* Be10Si3O16 in P-4: hybrid DFT (HSE06) calculated direct band gap 8.46 eV
* (H3O)Mn7FeO16 in P1: r2SCAN+U calculated direct band gap 1.48 eV
* CrGeRuO6 in P42nm: r2SCAN+U mean atomic volume 10.0 A^3/atom
* RbAsP2O7 in C2: hybrid DFT (HSE06) calculated energy gap 6.32 eV